Computed values

| formula | case | functional | remark | shift in the top-electrode electron injection barrier, referenced to the stoichiometric interface [eV] |
|---|---|---|---|---|
| wurtzite Al₀.₆₇Sc₀.₃₃N(0001) film sandwiched between Ti-terminated TiN(111) electrodes under short-circuit conditions | 8 cation planes thick, ordered alloy with zigzag chains of the rarer cation, rock-salt TiN strained to fit the film, abrupt single-domain model, with Hf in place of all the outermost cations at its top interface, polarized away from the top interface | TASK on r2SCAN+rVV10 geometries | not checked against measurements; the electrode is strained by up to 5.6% | 0.12 |